First-principles data

compound; symmetry; theory; effective mass of electrons [mₑ]
SrBr2·6H2O; P321; r2SCAN+rVV10; 0.43
GaGeMoO6; P42nm; r2SCAN+U; 2.60
C7H7NO5S; P-1; r2SCAN+rVV10; 6.50
BiScIn2S6; P21/m; r2SCAN+rVV10; 0.78
RuSbTe; P21; DFT (r2SCAN); 1.70
SbOF3; Immm; r2SCAN+rVV10; 0.54
Rb2NdBiS4; P2/m; r2SCAN+rVV10; 0.46
Rb2KMn3Br9; R-3m; r2SCAN+U+rVV10; 1.40
CsAgCu2Cl4; I222; r2SCAN+rVV10; 0.60
Rb2KIrF6; Fm-3m; DFT (r2SCAN); 2.80
KTl2TiBr6; P-1; r2SCAN+U+rVV10; 4.10
Rb2TcBr6; Fm-3m; r2SCAN+rVV10; 1.80